Calculations on Ta$_3$Nb$_3$As$_3$SbP$_2$ in C2, No. 5 with HSE06 yield an enthalpy of mixing ΔH$_{mix}$ from the Imm2 end members TaNbAsP and TaNbAsSb of 44.95 meV per atom.